{"compound": "orthorhombic HgCdSe₂", "space_group": "No. 26", "method": "hybrid DFT (HSE06)", "calculated band gap [eV]": 0.67}
{"compound": "rhombohedral Ni₄Au", "space_group": "No. 166", "method": "DFT (r2SCAN)", "calculated band gap [eV]": 0.00}
{"compound": "tetragonal CsLiMnTe₂", "space_group": "No. 119", "system": "-1.6% biaxial strain in the (001) plane", "method": "DFT (r2SCAN)", "remark": "not the ground state", "calculated band gap [eV]": 1.35}
{"compound": "K2SCl6", "space_group": "Fm-3m", "method": "DD-r2SCANH", "calculated band gap [eV]": 3.53}
{"compound": "cubic RbCsS", "space_group": "No. 216", "method": "hybrid DFT (HSE06)", "calculated band gap [eV]": 2.91}
{"compound": "ScGaN2", "space_group": "R-3m", "method": "r2SCAN+rVV10", "calculated band gap [eV]": 1.83}
{"compound": "monoclinic Ti₂MoSi₂", "space_group": "No. 12", "method": "DFT (r2SCAN)", "calculated band gap [eV]": 0.00}
{"compound": "monoclinic SrSnS₂", "space_group": "No. 8", "method": "GLLB-SC", "calculated band gap [eV]": 0.99}